First-principles data

crystal	symmetry	functional	ΔH_f [eV per atom]
Na3Mn2Se4	C2/c, monoclinic	r2SCAN+rVV10	-1.08
Ba2Pd2Ga	R-3m, rhombohedral	r2SCAN+rVV10	-0.58
C20H14S2	P-1	r2SCAN+rVV10	0.05
Ti8TaNb2	C2/m, monoclinic	r2SCAN	0.08
Ga2SiF6	Fm-3m, cubic	r2SCAN	-2.61
NbFeRuSn	F-43m, cubic	r2SCAN	-0.18
TaNiRu	Cm	r2SCAN	-0.30
C3H7Br2NO2Pb	P2_1/c, monoclinic	r2SCAN+rVV10	-0.64
Sc3AuSi3	C2/m, monoclinic	r2SCAN	-0.81
Tl2La2PaS6	C2/m, monoclinic	r2SCAN+rVV10	-1.75
Ti5MnRh4	P4/mmm, tetragonal	r2SCAN	-0.70
Mg9Si5	R32, rhombohedral	r2SCAN	-0.12
NaIn2WF8	C2/m, monoclinic	r2SCAN+U	-2.50
LaScIr2Ga2	P-3m1	r2SCAN	-0.88
La2Pd3ZnGe4	P-4m2, tetragonal	r2SCAN	-0.82
C12H16FNO4	P-1	r2SCAN+rVV10	-0.36